First-principles data

α-cristobalite SiO$_{2}$(101) surface with 4.9 single silanol groups per nm², C atom (in C2H6AlO; bonded to 3 H and C) of the adsorbed product of the step O-AlEt2* + H2O → O-AlEt(OH)* + C2H6 (earlier: AlEt3 monomer binds at O-H and loses Et as C2H6), coverage 0.61 per nm²
functional: r2SCAN+rVV10
remark: the product may have lower forms
d_C-H: 1.09 Å
carbon–carbon bond length: 1.54 Å
z − z(top heavy atom of the adsorbate-free surface): 1.8 Å